First-principles data

crystal  space group  lab value  method  remark  result
Hg0.1875Zn0.25Cd0.5625S/Ge on GaAs(110)  -  -  HSE06 + SOC  this method failed a lab check: barrier for electrons  CBO (Ge − Hg0.1875Zn0.25Cd0.5625S) 0.480 eV
CuAlS2(110) [I-42d] covered by La2Zr2O7(110) [Fd-3m]  -  -  r²SCAN+rVV10 with HSE06 band edges  -  VBO (La2Zr2O7 − CuAlS2) -1.54 eV; CBO (La2Zr2O7 − CuAlS2) 0.867 eV
1L-MoSe2/1L-In2Se3-oct  -  -  r²SCAN+rVV10 with HSE06 band edges  -  CBO (MoSe2 − In2Se3-oct) 1.41 eV
MoTe2(0001) [P63/mmc] covered by In4Sn3O12(001) [P-1], fit 2  -  -  r²SCAN+rVV10 with HSE06 band edges  -  VBO (In4Sn3O12 − MoTe2) -2.08 eV; CBO (In4Sn3O12 − MoTe2) -0.509 eV
LaCu2(0001) [P6/mmm]/Co(111) [Fm-3m]  -  -  r²SCAN+rVV10  -  interface separation energy 3.42 J/m^2; shortest nearest-neighbour distance across the interface 2.46 angstrom; contact potential -0.873 eV
RhTe(10-10) [P63/mmc]/AgAlTe2(101) [I-42d]  -  -  r²SCAN+rVV10  -  shortest nearest-neighbour distance across the interface 2.68 angstrom; interface dipole (ID) 0.173 eV
Aurivillius-phase strontium bismuth tantalate  Cmc21, No. 36  band gap = 3.94 eV (photoconductivity)  r2SCAN  -  calculated electronic band gap 2.91 eV
R-3m SrZrN2(10-14) on Fm-3m Cs2PtCl6(110)  -  -  r²SCAN+rVV10  -  interface separation energy 0.766 J/m^2; shortest nearest-neighbour distance across the interface 2.82 angstrom; interface dipole (ID) -2.68 eV